{"compound": "amorphous Al2O3 with 7.2 F/nm²", "system": "reaction Al(CO)* + CO(g) → Al(CO)2* at a top Al atom (originally bonded to 2 O and 2 F), 1.11 nm² cell", "method": "r2SCAN+rVV10", "remark": "not checked against measurements; a state may be metastable; one patch of a glass that a learned potential made; the surface is metastable, as it has a lower form", "ΔE_rxn for the ligand-uptake step [eV]": 0.35}
{"compound": "SnF4(001)", "system": "reaction SnCl* + F* + SiCl4(g) → SnCl2* + SiFCl3(g) at a top Sn atom (originally bonded to 6 F), 1.65 nm² cell", "method": "r2SCAN+rVV10", "remark": "not checked against measurements; a state may be metastable", "ΔE_rxn for the ligand-uptake step [eV]": -0.05}